DFT results

Q: What does DFT-PBEsol give for orthorhombic zirconium disilicide (space group Cmcm)?
A: The net magnetic moment is 0.00 μB per atom.

Q: What does r2SCAN+rVV10 give for tetragonal Cs2SeI4 (space group I4/mmm) (remark: the magnetic order is undecided)?
A: The net magnetic moment is 0.00 μB per atom.

Q: What does DFT-PBEsol give for orthorhombic scandium digermanide (space group Cmcm)?
A: The net magnetic moment is 0.00 μB per atom.

Q: What does DFT-r2SCAN give for SrV2O6 (space group C2/m)?
A: The net magnetic moment is 0.00 μB per atom.

Task: estimate the r2SCAN+rVV10 result for triclinic thallous dichromate (space group P-1).
Answer: net magnetic moment 0.00 μB per atom

Q: What does DFT-r2SCAN give for RhPb4 (space group I422)?
A: The net magnetic moment is 0.00 μB per atom.

Task: estimate the DFT-r2SCAN result for monoclinic LaCI (space group C2/m).
Answer: net magnetic moment 0.00 μB per atom

Task: estimate the r2SCAN+rVV10 result for monoclinic CsGeBrCl2 (space group Cm).
Answer: net magnetic moment 0.00 μB per atom

Q: What does DFT-r2SCAN give for tetragonal BaMg2Ga2N4 (space group P4/m)?
A: The net magnetic moment is 0.00 μB per atom.

Q: What does r2SCAN+rVV10 give for trigonal Ta3SiC2S4 (space group P-3m1)?
A: The net magnetic moment is 0.00 μB per atom.

Q: What does DFT-r2SCAN give for monoclinic PtGe2Se4 (space group P2/m)?
A: The net magnetic moment is 0.00 μB per atom.

Task: estimate the DFT-r2SCAN result for rhombohedral La6WO12 (space group R-3).
Answer: net magnetic moment 0.00 μB per atom

Q: What does r2SCAN+rVV10 give for tetragonal Ti2Ga4Te (space group P4/nmm)?
A: The net magnetic moment is 0.00 μB per atom.

Task: estimate the r2SCAN+rVV10 result for CsCuSe4 (space group P212121).
Answer: net magnetic moment 0.00 μB per atom

Q: What does r2SCAN+rVV10 give for triclinic GaGeO2(PO4) (space group P1)?
A: The net magnetic moment is 0.00 μB per atom.

Q: What does DFT-r2SCAN give for trigonal potassium hexafluoroplatinate (space group P-3m1)?
A: The net magnetic moment is 0.00 μB per atom.

Q: What does DFT-r2SCAN give for tetragonal La2ZnO4 (space group I4/mmm)?
A: The net magnetic moment is 0.00 μB per atom.

Q: What does r2SCAN+D4 give for orthorhombic germanium(II) telluride (space group Pmc21)?
A: The net magnetic moment is 0.00 μB per atom.

Q: What does DFT-r2SCAN give for trigonal TaNbC (space group P3m1)?
A: The net magnetic moment is 0.00 μB per atom.

Task: estimate the r2SCAN+rVV10 result for hexagonal lutetium trichloride (space group P63/m).
Answer: net magnetic moment 0.00 μB per atom

Q: What does r2SCAN+rVV10 give for orthorhombic NbOBrF (space group Imm2)?
A: The net magnetic moment is 0.00 μB per atom.

Q: What does r2SCAN+rVV10 give for CaHg2O2 (space group R-3m)?
A: The net magnetic moment is 0.00 μB per atom.

Task: estimate the r2SCAN+rVV10 result for orthorhombic LiCa2PtN2 (space group Pmmm).
Answer: net magnetic moment 0.00 μB per atom

Q: What does HSE06+D3 give for rhombohedral Cd2SBr2 (space group R-3m)?
A: The net magnetic moment is 0.00 μB per atom.

Task: estimate the DFT-r2SCAN result for monoclinic Ba2AuO3 (space group C2/m).
Answer: net magnetic moment 0.00 μB per atom

Task: estimate the DFT-r2SCAN result for cubic LiAg2Ge (space group Fm-3m).
Answer: net magnetic moment 0.00 μB per atom

Task: estimate the r2SCAN+rVV10 result for monoclinic RaGeO3 (space group C2/c).
Answer: net magnetic moment 0.00 μB per atom

Task: estimate the r2SCAN+rVV10 result for Tl3BO3 (space group P63/m).
Answer: net magnetic moment 0.00 μB per atom

Q: What does DFT-r2SCAN give for orthorhombic TiNiAs (space group Pnma)?
A: The net magnetic moment is 0.00 μB per atom.

Task: estimate the DFT-r2SCAN result for tetragonal HoCuAsF (space group P4/nmm) (remark: 4f moments left out).
Answer: net magnetic moment 0.00 μB per atom

Q: What does r2SCAN+rVV10 give for SrSnS2 (space group Pm)?
A: The net magnetic moment is 0.00 μB per atom.

Q: What does DFT-r2SCAN give for BaBiO3 (space group Pm-3m)?
A: The net magnetic moment is 0.00 μB per atom.